Compound & Space group & Case & Method & Mean atomic volume [Å^3/atom] \\
\hline
SrCaS$_2$ & R-3m & +3% biaxial strain in the (10-10) plane & PET-MAD-S 1.6 (machine-learned potential) & 26 \\
Fe5Sn & Cmmm & - & PET-OMat-S (machine-learned potential) & 13 \\
Y$_2$AsO$_2$ & I4/mmm & - & SevenNet-l3i5 (machine-learned potential) & 19 \\
Sr$_2$PtRh$_3$ & R-3m & - & r2SCAN & 19 \\